Calculated properties

Formula, Space group, Method, Remark, "⟨dNN⟩ (Mn site, 4-fold coordination) [Å]"
Cs2CaMn2Te4, C2/m, DFT-r2SCAN, not the ground state, 2.783